Within RPBE//rev-vdW-DF2, Al(CH₃)Br₂ on Mo(111) (remark: the same calculation in rev-vdW-DF2 missed its lab check on binding energies) is found to have a harmonic-oscillator adsorption free energy at 10 Pa, 200 °C of -1.18 eV, a harmonic-oscillator adsorption free energy at 10 Pa, 300 °C of -0.90 eV and a harmonic-oscillator adsorption free energy at 10 Pa, 400 °C of -0.62 eV.

CH₃CH₂CHCH₂ on Ru(0001) was studied in r2SCAN+rVV10//rev-vdW-DF2 (remark: the same calculation in rev-vdW-DF2 missed its lab check on binding energies), where its harmonic-oscillator adsorption free energy at 10 Pa, 200 °C equals -0.65 eV, its harmonic-oscillator adsorption free energy at 10 Pa, 300 °C equals -0.37 eV and its harmonic-oscillator adsorption free energy at 10 Pa, 400 °C equals -0.09 eV.

CH₃N(CH₃)CH₂CHNCH₃ adsorbed on the Ni/Si termination of NiSi(111) was studied in r2SCAN+rVV10//rev-vdW-DF2 (remark: the same calculation in rev-vdW-DF2 missed its lab check on binding energies), where its harmonic-oscillator adsorption free energy at 10 Pa, 200 °C equals -1.49 eV, its harmonic-oscillator adsorption free energy at 10 Pa, 300 °C equals -1.17 eV and its harmonic-oscillator adsorption free energy at 10 Pa, 400 °C equals -0.85 eV.

CO on Ir(111) was studied in rev-vdW-DF2 (remark: this method missed its lab check on binding energies), where its harmonic-oscillator adsorption free energy at 10 Pa, 200 °C equals -1.01 eV, its harmonic-oscillator adsorption free energy at 10 Pa, 300 °C equals -0.77 eV and its harmonic-oscillator adsorption free energy at 10 Pa, 400 °C equals -0.54 eV.

Within rev-vdW-DF2, Al(CH3)I2 adsorbed on Al-terminated Al3Ti(110) (remark: this method missed its lab check on binding energies; some starts fell apart, so it may be short-lived) is found to have a harmonic-oscillator adsorption free energy at 10 Pa, 200 °C of -0.65 eV, a harmonic-oscillator adsorption free energy at 10 Pa, 300 °C of -0.38 eV and a harmonic-oscillator adsorption free energy at 10 Pa, 400 °C of -0.11 eV.

Within rev-vdW-DF2, cyclic surface species [C(CH₂CH₃)CH₂CH₂CH₂CH] on the Si termination of NiSi₂(111) (remark: this method missed its lab check on binding energies) is found to have a harmonic-oscillator adsorption free energy at 10 Pa, 200 °C of 0.34 eV, a harmonic-oscillator adsorption free energy at 10 Pa, 300 °C of 0.64 eV and a harmonic-oscillator adsorption free energy at 10 Pa, 400 °C of 0.93 eV.

AlBr2I adsorbed on Al-terminated γ-TiAl(110) was studied in optB88-vdW//rev-vdW-DF2 (remark: the same calculation in rev-vdW-DF2 missed its lab check on binding energies), where its harmonic-oscillator adsorption free energy at 10 Pa, 200 °C equals -0.80 eV, its harmonic-oscillator adsorption free energy at 10 Pa, 300 °C equals -0.53 eV and its harmonic-oscillator adsorption free energy at 10 Pa, 400 °C equals -0.27 eV.

SiCl₃N(CH₃)₂/δ-Ni₂Si(100) (Ni-terminated, axes b < a < c) was studied in rev-vdW-DF2 (remark: this method missed its lab check on binding energies), where its harmonic-oscillator adsorption free energy at 10 Pa, 200 °C equals 0.04 eV, its harmonic-oscillator adsorption free energy at 10 Pa, 300 °C equals 0.34 eV and its harmonic-oscillator adsorption free energy at 10 Pa, 400 °C equals 0.63 eV.

Within optB88-vdW//rev-vdW-DF2, Cu(hfac)(cod) adsorbed on Cu(111) (cod: 1,5-cyclooctadiene, hfac: hexafluoroacetylacetonate) (remark: the same calculation in rev-vdW-DF2 missed its lab check on binding energies; some starts fell apart, so it may be short-lived) is found to have a harmonic-oscillator adsorption free energy at 10 Pa, 200 °C of 0.05 eV, a harmonic-oscillator adsorption free energy at 10 Pa, 300 °C of 0.33 eV and a harmonic-oscillator adsorption free energy at 10 Pa, 400 °C of 0.61 eV.

SiF4 adsorbed on Si-terminated ZrSi2(021) (axes c < a < b) was studied in optB88-vdW//rev-vdW-DF2 (remark: the same calculation in rev-vdW-DF2 missed its lab check on binding energies), where its harmonic-oscillator adsorption free energy at 10 Pa, 200 °C equals 0.79 eV, its harmonic-oscillator adsorption free energy at 10 Pa, 300 °C equals 1.00 eV and its harmonic-oscillator adsorption free energy at 10 Pa, 400 °C equals 1.20 eV.

PF₃ on Rh(211) was studied in rev-vdW-DF2 (remark: this method missed its lab check on binding energies), where its harmonic-oscillator adsorption free energy at 10 Pa, 200 °C equals -0.59 eV, its harmonic-oscillator adsorption free energy at 10 Pa, 300 °C equals -0.34 eV and its harmonic-oscillator adsorption free energy at 10 Pa, 400 °C equals -0.10 eV.

Within optB88-vdW//rev-vdW-DF2, SiH₂Br₂ adsorbate on the silicon-terminated (112) face of tetragonal-phase MoSi₂ (remark: the same calculation in rev-vdW-DF2 missed its lab check on binding energies) is found to have a harmonic-oscillator adsorption free energy at 10 Pa, 200 °C of 0.69 eV, a harmonic-oscillator adsorption free energy at 10 Pa, 300 °C of 0.93 eV and a harmonic-oscillator adsorption free energy at 10 Pa, 400 °C of 1.17 eV.

Within rev-vdW-DF2, CH₃CH₂CH₃ on the silicon-terminated PtSi(011) surface, Miller index referred to axes b < a < c (remark: this method missed its lab check on binding energies) is found to have a harmonic-oscillator adsorption free energy at 10 Pa, 200 °C of 0.75 eV, a harmonic-oscillator adsorption free energy at 10 Pa, 300 °C of 0.96 eV and a harmonic-oscillator adsorption free energy at 10 Pa, 400 °C of 1.17 eV.

CoCl₂ adsorbed on the Co/Si termination of CoSi(100) was studied in rev-vdW-DF2 (remark: this method missed its lab check on binding energies), where its harmonic-oscillator adsorption free energy at 10 Pa, 200 °C equals -2.58 eV, its harmonic-oscillator adsorption free energy at 10 Pa, 300 °C equals -2.30 eV and its harmonic-oscillator adsorption free energy at 10 Pa, 400 °C equals -2.02 eV.

Within optB88-vdW//rev-vdW-DF2, Ti(CH3CH(CH3)O)4 adsorbed on Si-terminated C54-TiSi2(111) (remark: the same calculation in rev-vdW-DF2 missed its lab check on binding energies) is found to have a harmonic-oscillator adsorption free energy at 10 Pa, 200 °C of -0.34 eV, a harmonic-oscillator adsorption free energy at 10 Pa, 300 °C of 0.01 eV and a harmonic-oscillator adsorption free energy at 10 Pa, 400 °C of 0.36 eV.

AlH3 adsorbed on W(110) was studied in rev-vdW-DF2 (remark: this method missed its lab check on binding energies), where its harmonic-oscillator adsorption free energy at 10 Pa, 200 °C equals -2.29 eV, its harmonic-oscillator adsorption free energy at 10 Pa, 300 °C equals -2.06 eV and its harmonic-oscillator adsorption free energy at 10 Pa, 400 °C equals -1.82 eV.

Within RPBE//rev-vdW-DF2, cyclopentadiene (C5H6) on the mixed Hf/N termination of HfN(100) (remark: the same calculation in rev-vdW-DF2 missed its lab check on binding energies; the program warned about an electronic state) is found to have a harmonic-oscillator adsorption free energy at 10 Pa, 200 °C of 0.69 eV, a harmonic-oscillator adsorption free energy at 10 Pa, 300 °C of 0.97 eV and a harmonic-oscillator adsorption free energy at 10 Pa, 400 °C of 1.24 eV.